Simulation summary

| Compound | Space group | System | Theory | Remark | Electron affinity [eV] | measured |
|---|---|---|---|---|---|---|
| In4TeS3 | - | freestanding sheet | PBE | doubtful | 3.82 | - |
| tetragonal CaSrO4 | I422, No. 97 | (100)-oriented surface, slab thickness = 7.3 Å | PBEsol | - | 1.29 | - |
| HfO2 (hafnia) | - | (100)-oriented film, thickness ≈ 10 Å, Se substituted for the outermost O | r2SCAN+rVV10 | - | 5.02 | - |
| rhombohedral Mg3ZnS4 | R-3m, No. 166 | (11-20)-oriented surface, slab thickness = 5.5 Å | PBEsol+D3 | - | 4.00 | - |
| monoclinic HfSnSe4 | C2/m, No. 12 | freestanding sheet, 1-layer | PBE+D3(BJ) | - | 5.16 | - |
| thortveitite-type indium germanate | - | (110)-oriented surface, slab thickness = 15.7 Å | PBE0@PBE | - | 5.06 | - |
| orthorhombic InGaP2 | Pmn21, No. 31 | (100)-oriented surface, slab thickness = 6.0 Å | HSE06@PBE | - | 4.17 | - |
| tetragonal LiGaS2 (lithium gallium sulfide) | I-42d, No. 122 | (110)-oriented surface, slab thickness = 10.0 Å | WC | - | 3.65 | - |
| orthorhombic SiO2 (silicon dioxide) | Pna21, No. 33 | (100)-oriented surface, slab thickness = 10.3 Å | PBE | - | 4.72 | SiO2 (amorphous): electron affinity = 0.9 eV (300 K, approximate) |
| trigonal MgHgO2 | P3m1, No. 156 | (11-20)-oriented surface, slab thickness = 8.4 Å | PBEsol | - | 5.10 | - |
| beta-InGaO3 | - | (100)-oriented surface, slab thickness = 6.4 Å | PBE | - | 4.88 | - |
| InGaSSe | R3m | sheet, 1 layer | r2SCAN+D4 | doubtful | 3.83 | - |
| ScB2N3 | C2/m | (110) surface, 7.6 Å film | PBE | - | 2.78 | - |
| tetragonal GaAl2As3 | I-4m2, No. 119 | (100)-oriented surface, slab thickness = 8.0 Å | PBE+D3(BJ) | - | 4.01 | - |
| ScTeCl | - | freestanding sheet, at an in-plane biaxial strain of +1% | RPBE | doubtful | 3.58 | - |
| Cs2SnBr2I4 | Imm2 | (110) surface, 19.8 Å film | PBEsol | - | 5.23 | - |
| trigonal AlBN2 | P3m1, No. 156 | (11-20)-oriented surface, slab thickness = 8.6 Å | PBE | - | 2.40 | - |
| trigonal ScAlN2 | P3m1, No. 156 | (11-20)-oriented surface, slab thickness = 8.3 Å | HSE06 | - | 1.81 | - |
| rhombohedral PbSnSe2 | R-3m, No. 166 | (11-20)-oriented surface, slab thickness = 4.3 Å | HSE03 | - | 3.33 | - |
| NaBiS2 (sodium bismuth sulfide) | - | (11-20)-oriented film, ≈8-Å-thick layer, film plane {110} in the underlying cubic frame | PBEsol | - | 3.03 | - |
| Cs2SnI6 | Fm-3m | (111) surface, 20.9 Å film | PBEsol | - | 5.37 | - |
| beta-sodium disulfide | - | (11-20)-oriented surface, slab thickness = 4.5 Å | LDA | - | 2.09 | - |
| orthorhombic GaAl2P2N | Imm2, No. 44 | (100)-oriented surface, slab thickness = 3.6 Å | AM05 | - | 3.98 | - |
| Cd2SeTe | R3m | (11-20) surface, 6.7 Å film | PBE | - | 3.90 | - |